CH₃OH(ads) → CH₂OH(ads) + H(ads) on Ru(10-15) with 2.2 nm⁻² of preadsorbed trimethylenemethane, 1.35 nm² cell, tmm: trimethylenemethane
functional: harmonic transition-state theory on RPBE//rev-vdW-DF2
remark: the layer has a lower arrangement that the search missed; the barrier may be far too high, as the path may not begin at the reactant's lowest pose; counts from the reactant's rearranged layer; the top may be too high, as its layer is in a higher form than the reactant's; the search may have missed a lower arrangement of the layer; any barrier to entering the layer is left out
log10 of the reactive sticking probability at 300 °C, assuming no blocking by the layer: -7.8

the reaction Al(CH3)3* → Al(CH3)2* + CH3* on Rh(211) precovered with 1.7 hfac per nm², 1.78 nm² cell, hfac: hexafluoroacetylacetonate
functional: harmonic transition-state theory on rev-vdW-DF2
remark: this method missed its lab check on clean surfaces' barriers; the layer has a lower arrangement that the search missed; the layer rearranges into a higher form than its reference, and a lower one may exist; the search may have missed a lower arrangement of the layer; may be too fast, as any rise to the separated fragments isn't counted
log10 of the reactive sticking probability at 300 °C, assuming no blocking by the layer: 0.0

reaction IrCp(CO)2* → Ir(CO)2* + (Cp)* on Ir(111) precovered with 1.2 (Cp) per nm², 1.61 nm² surface supercell
functional: harmonic transition-state theory on RPBE//rev-vdW-DF2
remark: may be too fast, as any rise to the separated fragments isn't counted
log10 of the reactive sticking probability at 300 °C, assuming no blocking by the layer: -0.8

fragmentation of adsorbed WOCl₄ into adsorbed WCl₄ and one oxygen adatom on the Si-terminated (112) face of tetragonal WSi₂ with silicon predeposited at an areal density of 14.5 atoms/nm², 1.24 nm² surface supercell
functional: harmonic transition-state theory on RPBE//rev-vdW-DF2
remark: the barrier may be too high, as the path starts above the reactants' lowest state; the saddle has no imaginary mode on a rigid slab; the search may have missed a lower arrangement of the layer; further bonds break past the saddle
log10 of the probability of reaction per surface impingement from the gas at 300 °C: -8.4

the reaction N2* → 2 N* on Mo(321) precovered with 12.6 NH per nm², 1.11 nm² cell
functional: harmonic transition-state theory on r2SCAN+rVV10//rev-vdW-DF2
remark: the same calculation in rev-vdW-DF2 missed its lab check on clean surfaces' barriers; the barrier may be too high, as the path starts above the reactants' lowest state; the layer rearranges into a higher form than its reference, and a lower one may exist; any barrier to entering the layer is left out
log10 of the reactive sticking probability at 300 °C, assuming no blocking by the layer: -4.8

the reaction SiH2I2* → SiHI2* + H* on Si-terminated NbSi2(10-12) precovered with 7.8 CH3O per nm², 1.53 nm² cell
functional: harmonic transition-state theory on rev-vdW-DF2
remark: this method missed its lab check on clean surfaces' barriers; the barrier may be too high, as the path starts above the reactants' lowest state; the surface itself rearranges; the layer rearranges into a higher form than its reference, and a lower one may exist; the barrier may be too low, as DFT didn't follow the whole path
log10 of the reactive sticking probability at 300 °C, assuming no blocking by the layer: -13.0

reaction Ni(CH2CHCH2)(Cp)* → Ni(CH2CHCH2)* + (Cp)* on Si-terminated NiSi2(111) precovered with 5.2 I per nm², 1.15 nm² surface supercell
functional: harmonic transition-state theory on optB88-vdW//rev-vdW-DF2
remark: the same calculation in rev-vdW-DF2 missed its lab check on clean surfaces' barriers; any barrier to entering the layer is left out; DFT didn't follow the whole path; may be too fast, as any rise to the separated fragments isn't counted
log10 of the reactive sticking probability at 300 °C, assuming no blocking by the layer: -3.9